Simulation summary

| Crystal | System | Functional | Remark | Result |
|---|---|---|---|---|
| process that consumes WF6(g) and 3 H2(g) and evolves 6 HF(g) per atom of solid tungsten deposited | - | rev-vdW-DF2 | this method missed its lab check, putting depositions too far uphill | electronic reaction energy 2.76 eV; reaction free energy with each gas at 1 bar (200 °C) 1.55 eV; reaction free energy with each gas at 1 bar (300 °C) 1.22 eV; reaction free energy with each gas at 1 bar (400 °C) 0.90 eV |
| α-cristobalite SiO2(101) with 4.9 single silanols per nm² | Cl atom (in Cl4H2NSi2; bonded to Si; Cl-Si 2.05 Å) of the adsorbed product of the step O-Si(SiCl3)Cl2* + NH3 → O-Si(SiCl3)Cl(NH2)* + HCl (earlier: Si2Cl6 binds at O-H and loses Cl as HCl; SiCl3 = trichlorosilyl), coverage 0.61 per nm² | PBEsol ΔSCF on r2SCAN+rVV10 geometries | its lab check passed, but had no case like this; the product may have lower forms | core-level Cl 2p3/2 binding energy (from the vacuum level of the adsorbate-free surface, calibrated to one measured line) 205.67 eV |